{"formula": "Cd(NH3)2Cl2", "sg": "C2/m", "xc": "the Bethe-Salpeter equation (on r2SCAN's bands)", "exciton singlet–triplet splitting [meV]": 368.9, "BSE-calculated electron–hole binding energy of the lowest-lying spin-singlet exciton [eV]": 0.601, "splitting between the lowest singlet and the lowest bright exciton [meV]": 372}